Computed values

formula & symmetry & system & theory & result \\
\hline
Ta3 Te4 (0001) & P6$_3$/m & 3.6 Å thick layer & PBEsol & work function φ 4.10 eV \\
Ge2 O8 Ta1 Y1 & I$\bar{4}$m2 & - & LDA & average electron effective mass 1.51 mₑ \\